DFT results

r2SCAN + a Boltzmann size-effect model predicts that FeB-type TiSi (Pnma) ((001) single crystal, in-plane transport perpendicular to [010], fully diffuse surface scattering (p = 0)) (remark: not checked against measurements; its bulk resistivity comes from a calculation that missed its lab check) has an electrical resistivity at T = 295 K for a square cross-section interconnect line with 5 nm width of 84.6 micro-ohm cm, an electrical resistivity at T = 295 K for a square cross-section interconnect line with 10 nm width of 52.6 micro-ohm cm and an electrical resistivity at T = 295 K for a square cross-section interconnect line with 20 nm width of 36.2 micro-ohm cm. r2SCAN + a Boltzmann size-effect model gives D022 Pd3Nb (I4/mmm) ((110) single crystal, in-plane transport perpendicular to [1-11], fully diffuse surface scattering (p = 0)) (remark: not checked against measurements; its bulk resistivity comes from a calculation that missed its lab check) an electrical resistivity at T = 295 K for a square cross-section interconnect line with 5 nm width of 42.8 micro-ohm cm, an electrical resistivity at T = 295 K for a square cross-section interconnect line with 10 nm width of 28.3 micro-ohm cm and an electrical resistivity at T = 295 K for a square cross-section interconnect line with 20 nm width of 20.9 micro-ohm cm.